RuAl (Pm-3m, cubic), Zr randomly substituted for Al, concentration 6% on the aluminum sublattice, 2.8 per 100 sites overall, frozen ions, orientationally averaged / LDA + Kubo-Greenwood on PBEsol geometries / residual resistivity 12.7 μΩ cm / residual resistivity per defect concentration 4.5 μΩ cm per % of sites
Sc$_2$Al (P6$_3$/mmc, hexagonal), site-exchange disorder, long-range order parameter S = 0.01, with 1 fully ordered and 0 fully disordered, static lattice, directionally averaged / PBEsol + Kubo-Greenwood (remark: not checked against measurements; the lattice partly rebuilt itself on relaxing; a cell changed shape, which a film might not allow) / residual resistivity 193 μΩ cm